ZnSb₂O₄ (P2₁/c) / r2SCAN+rVV10 with the gap of HSE06, with independent particles / k (film, λ = 193 nm) 1.24 / thin-film refractive index (n) at λ = 193 nm 2.15
Ca₃MoN₃ (P6₃/m) / r2SCAN, with independent particles / k (film, λ = 193 nm) 1.25 / thin-film refractive index (n) at λ = 193 nm 1.63